Calculations on C replacing S complexed with P replacing S (CS–PS) in 2H-MoS₂ (2H polytype, at the measured lattice, charge -1, atom: P with 1 C at 2.10 Å and 3 Mo at 2.43 Å, part of the defect) with HSE06 ΔSCF on r2SCAN geometries (remark: such values missed their lab check, which had only other elements) yield a P 2p XPS chemical shift vs. P on the S site (q = -1) of 0.74 eV. Calculations on Mg replacing B (MgB) in BN (F4̄3m, #216) (charge 0, spin 1/2, about C3v symmetry, nucleus: N with 4 B at 1.56 Å, 4.85 Å from the atom with the most spin, mean of 3 alike) with DD-PBE0 on HSE06 geometries yield a ¹⁴N Fermi contact hyperfine constant of 0.84 MHz, a dipolar hyperfine coupling T of ¹⁴N (A∥ = A_iso + 2T) of 0.79 MHz, a quadrupolar coupling constant CQ for nitrogen-14 of 0.07 MHz and a spin density integrated over the atom's Voronoi cell of 0.011 electrons. Calculations on Sn on Si's site next to interstitial Cu in alpha-quartz SiO2 (P3221) (in its lowest form at each charge) with HSEsol (remark: the supercell may bias an open shell's anisotropy; not checked against measurements) yield a minimum eigenvalue of the elastic dipole tensor P(q = +2), electron chemical potential at the VBM (positive for a defect that expands the host) of -3.4 eV, a P2 (principal elastic dipole components ordered P1 ≤ P2 ≤ P3, positive = expansive), q = +2, EF = E_VBM of -0.3 eV and a largest principal value of the elastic dipole tensor in charge state +2 with the Fermi level at the VBM (positive for lattice expansion) of 8.5 eV. With dielectric-dependent range-separated hybrid r2SCAN, we obtain for an adjacent Hf-on-W and O-on-Se substitution pair in suspended monolayer 2H-WSe₂ (remark: such values missed their lab check) an acceptor ionization energy (1-/0) of 0.98 eV, a (1-/0) charge transition level below the CBM of 1.59 eV, an ε(0/-1) vs. vacuum of -4.78 eV, a (2-/1-) charge transition level above the VBM of 1.96 eV, a (2-/1-) charge transition level below the CBM of 0.61 eV and an ε(-1/-2) vs. vacuum of -3.80 eV. With r2SCAN + T-matrix, we obtain for an interstitial Al atom (Alᵢ) in zinc-blende AsGa (F4̄3m, #216) (net charge +1 e) (remark: not checked against measurements; the defect's scattering is probably a little low; a charged defect's resonance can depend on the cell's size) a lowest frequency of resonant phonon scattering, identified from phase shifts, sharp or broad of 1.7 THz. With TASK on r2SCAN geometries, we obtain for Te-doped AlN (P63mc, 1.39% of N sites substituted, 6.7×10²⁰ cm⁻³) (periodic neutral dopants, r2SCAN lattice of the undoped material, dopant site symmetry m, SOC not included) (remark: not checked against measurements) a projection of the CBM state onto Te of 0.4 % and a minority-spin CBM minus majority-spin CBM of -0.169 eV. With r2SCAN with semicore states, we obtain for a Zn atom (bonded to 3 O at 1.86 to 1.93 Å) in amorphous GaZnO_x (Ga/Zn = 1/1) (defect-free, melt-quenched sample 5) (remark: such values missed their lab check; a learned potential made the glass) a ⁶⁷Zn C_Q of 54.3 MHz. With r2SCAN ΔSCF, we obtain for the O atom (of those within 4 Å) whose 1s level changes most at an O vacancy holding one H (charge +1) in amorphous In-Ga oxide (In:Ga = 2:1) (remark: not checked against measurements; a learned potential made the glass; without the cell's charged background, about 0.2 eV higher per unit of positive charge; some sites aren't minima in HSE06; some sites include a lasting rearrangement of the glass) an average O 1s chemical shift for oxygen bonded to 4 In (3 sites, relative to the mean oxygen binding energy in the defect-free film) of 0.27 eV. With a mean-field microkinetic model on r2SCAN+rVV10//rev-vdW-DF2 (worse than guessing on published processes), we obtain for thermal ALD of Mo₅Si₃ on Si-terminated Mo₅Si₃(110) using Mo(C₆H₆)₂ and then SiH₂I₂ (doses: 10 Pa for 2 s then 100 Pa for 10 s, with 5 s purges) (remark: this model missed its lab check; the model has no sink for the precursor's carbon, so any that stays limits growth; some by-products' volatility is assumed; no growth of Mo5Si3, with solid SiC favoured; that may be false, as this functional puts deposition too far uphill; the lack of growth may be false, as a ligand can't leave in the model) a net GPC (Mo, 200 °C) of 0.00 atoms/nm², a net GPC (Si, 200 °C) of 0.00 atoms/nm², a net GPC (Mo, 300 °C) of 0.00 atoms/nm² and a net GPC (Si, 300 °C) of 0.00 atoms/nm². With r2SCAN, we obtain for C diffusion along the Σ11 (113)[1-10] symmetric tilt grain boundary in fcc Cu (remark: this method missed its lab check) a Q = E_f + Em along [11̄0] (E_f = 0 if no defect must form) of 1.34 eV, a Q = E_f + Em along [332̄] (E_f = 0 if no defect must form) of 1.42 eV, an activation energy difference relative to bulk diffusion, along the easiest direction of 0.18 eV and an activation energy of the triple product sδD_gb minus that of bulk diffusion (easiest direction) of -0.58 eV. Calculations on a surface O atom (bonded to Zr, and to Zr of the adsorbate; 0.6 Å above the adsorbate-free surface's top heavy atom; one of 2 alike) beside the adsorbed product of the step O-H* + (O)2Zr(NMe2)2* → (O)3Zr(NMe2)* + HNMe2 (earlier: Zr(NMe2)4 binds at O-H and loses NMe2 as HNMe2, then the grafted group loses NMe2 as HNMe2 to another O-H) on hydroxylated monoclinic ZrO2(-111), with 4.5 bridging OH per nm² (coverage 0.75 per nm²) with r2SCAN ΔSCF on r2SCAN+rVV10 geometries (remark: its lab check passed, but had no case like this; the product may have lower forms) yield an O 1s BE (vs. E_vac of the adsorbate-free surface, one-point calibration to experiment) of 533.81 eV, an O 1s binding energy shift relative to the substrate peak of -0.86 eV, an initial-state term of ΔEB(O 1s) relative to the substrate line of -0.90 eV and a final-state term of ΔEB(O 1s) relative to the substrate peak of 0.04 eV. With finite-field PBEsol, we obtain for those unreacted O-H bonds that were held in place (16 per cell) around the step O-H* + Hf(OMe)4 → O-Hf(OMe)3* + MeOH on hydroxylated α-Al₂O₃(0001) surface with 15.3 bridging OH groups per nm² (cell area 1.4 nm²) (remark: not checked against measurements; each bond is taken as a local mode) a total IR absorption intensity of these bonds' stretches in the step's initial state (E-field along the surface normal) of 89 km/mol. Calculations on the aqueous conversion of [Fe(C6H19N4)(OH)(H2O)2]³⁺ (distorted octahedral, sextet, ligand bound by 3 amine N, protonated at amine N) to [Fe(C6H19N4)(OH)(H2O)2]³⁺ (octahedral, doublet, ligand bound by 3 amine N, protonated at amine N) (ligand, in any protonation state: triethylenetetramine) with PBE0-D3(BJ)/SMD//B3LYP-D4 with no outer waters (remark: not checked against measurements) yield a standard Gibbs energy change at 25 °C of 64.4 kJ/mol. With rev-vdW-DF2, we obtain for C₂H₅ adsorbed on C₆H₆-precovered Mo(110) with 1.7 C₆H₆ per nm² (surface cell area 1.75 nm²) a closest C(ads)–Mo(surf) contact of 2.27 Å, a closest H(ads)–Mo(surf) contact of 2.08 Å, a longest C-H bond length in the adsorbate of 1.16 Å and a d_C–C of the adsorbed species of 1.52 Å. With transition-state theory on HSE06-D3(BJ)//r2SCAN+rVV10 with a ωB97M-V cluster correction, we obtain for the reaction O-H* + O-SiH3* → (O)2SiH2* + H2 (later ligand exchange; following O-H* + SiH3(NiPr2) → O-SiH3* + HNiPr2; the grafted Si is bonded to one O of the surface) on Si(100)-(2×1) with one Si–OH and one Si–H on every dimer (same-side OH ordering along the row) (1.18 nm² supercell) (remark: r2SCAN+rVV10 missed its lab check on barriers; may be largely strain) a log_10 of the elementary rate constant k in s⁻¹ for passage over the barrier at T = 100 °C of -11.2, a log_10 of the elementary rate constant k in s⁻¹ for passage over the barrier at T = 200 °C of -6.5, a log_10 of the elementary rate constant k in s⁻¹ for passage over the barrier at T = 300 °C of -3.5 and a log_10 of the elementary rate constant k in s⁻¹ for passage over the barrier at T = 400 °C of -1.3. Calculations on a freestanding NW (wire axis ∥ [111], D = 0.96 nm) of Os-Al compound OsAl (Pm3̄m, #221) (28-atom Al₁₄Os₁₄ repeat unit) with PBEsol on rescaled r2SCAN geometries (remark: functionals differ widely on its moments) yield a maximum atomic magnetic moment of 0.29 Bohr magnetons, a minimum local magnetic moment (negative if antiparallel to the largest) of 0.00 Bohr magnetons and a summed site magnetic moments Σm_i per 28-atom cell of 1.30 Bohr magnetons. With ωB97M-V/SMD//B3LYP-D4 with 12 explicit outer waters, we obtain for [Ti(H₃SiO₄)(H₂O)₅]2+ (solvent: water) (octahedral, doublet, ligand bound by 1 O, protonated at O ×3; ligand, in any protonation state: silicate) a summed IAO partial charge of the outer waters of 0.79 e. Calculations on the band of the bend of OH bonded to Ga (the higher in wavenumber of 2 such; one mode per cell) at the reacting site before the step O-GaMe2* + H2O → O-GaMe(OH)* + CH4 (earlier: GaMe3 binds at O-H and loses Me as CH4) on a-InGaZnO₄ with 6.9 surface OH sites per nm² (cell area 1.2 nm²) with r2SCAN+rVV10 (remark: such values missed their lab check in r2SCAN+rVV10; one small patch, and a learned potential made the glass) yield a vibrational frequency in the harmonic approximation of 971 cm-1 and a harmonic wavenumber after deuteration (H → D) of 725 cm-1. With DD-PBE0 on HSE06 geometries, we obtain for Hf replacing Al complexed with Li replacing Al (HfAl–LiAl) in wurtzite AlN (charge 0, spin 1/2, about C1 symmetry, nucleus: Al with 4 N at 1.87 to 1.89 Å, 1.89 Å from the atom with the most spin, the lower in isotropic coupling's size of 2 such) a spin density integrated over the atom's Voronoi cell of -0.001 electrons. With HSE06, we obtain for Pt replacing Ga (PtGa) in zinc-blende GaP (F4̄3m, #216) (remark: a charge may not be stable) a lower limit of the stable charge states of -3 e. With PBEsol, we obtain for randomly distributed Pt_Cu substitutional defects in Cu-Al compound CuAl₂ (I4/mcm, #140) (36% of Cu sites, equivalent to 11.9 per 100 total lattice sites) a smallest nearest-neighbour separation between platinum atoms of 2.57 Å, a minimum Pt–Cu nearest-neighbor distance of 2.38 Å, a minimum Pt–Al nearest-neighbor distance of 2.53 Å, a smallest nearest-neighbour separation between copper atoms of 2.29 Å, a minimum Cu–Al nearest-neighbor distance of 2.50 Å and a smallest nearest-neighbour separation between aluminum atoms of 2.68 Å. With r2SCAN with semicore states, we obtain for a Zn atom (bonded to 4 O at 1.90 to 2.07 Å) in amorphous mixed oxide of indium, gallium and zinc in the atomic proportions 1:3:6 (defect-free, melt-quenched sample 6) (remark: such values missed their lab check; a learned potential made the glass) a ⁶⁷Zn C_Q of -23.6 MHz. With HSE06 on r2SCAN+rVV10 geometries, we obtain for a Pca2_1 Hf₀.₅Zr₀.₅O₂ (001) slab in vacuum (4 cation layers) (polar axis along c, alternating Hf and Zr planes, 2 H₂O adsorbed per 26 Å² surface cell on each side) (remark: not checked against measurements) a bulk energy difference ΔE, parent phase minus monoclinic (P21/c) phase of 67.1 meV per cation. With r2SCAN+rVV10, we obtain for a single Na adatom on monolayer 1T-PtS2 (remark: this method missed its lab check on metal adatoms; may depend on the cell and k-mesh) an adsorption energy relative to the free atom (negative = bound) of -1.943 eV.